Ba2TiO4 in P21/c, (010) surface by r2SCAN meta-GGA -> surface energy γ 0.67 J/m²
scandium niobium carbide ScNbC2 in P4/mmm, No. 123, (001) face by r2SCAN meta-GGA -> surface energy γ 1.53 J/m²
(100) B2 CdSc surface in Pm-3m, No. 221 by r2SCAN meta-GGA -> surface energy γ 1.39 J/m²
CaBiO2Cl in P21/m, (10-1) surface by r2SCAN+rVV10 -> surface energy γ 0.53 J/m²
molybdenum osmium boride MoOs2B in P-6m2, No. 187, (0001) face by r2SCAN meta-GGA -> surface energy γ 3.16 J/m²
zirconium molybdenum silicide ZrMoSi in Pnma, No. 62, (001) face by r2SCAN meta-GGA -> surface energy γ 2.53 J/m²
(001) intermetallic TiPd surface in Cmcm, No. 63 by r2SCAN meta-GGA -> surface energy γ 1.99 J/m²
sodium titanium oxide Na2TiO3 in Cmc2_1, No. 36, (100) face by r2SCAN meta-GGA -> surface energy γ 0.44 J/m²